Simulation summary

| formula | case | functional | remark | Bader charge of Ga (ground state) [e] | Bader charge of Ga (with the core hole, counting its charge) [e] | adsorbate's gain of Bader electrons with the core hole (which overstates the charge transfer) |
|---|---|---|---|---|---|---|
| hydroxylated (010) face of beta-Ga2O3 bearing 5.8 terminal and 5.8 bridging OH groups per square nanometer | Ga atom (in CH3Ga; bonded to C, and to 4 O of the surface) of the adsorbed product of the step O-H* + O-GaMe2* → (O)2GaMe* + CH4 (earlier: GaMe3 binds at O-H and loses Me as CH4), surface coverage 0.73 nm⁻² | r2SCAN on r2SCAN+rVV10 geometries | the product may have lower forms | 1.73 | 2.08 | 0.39 |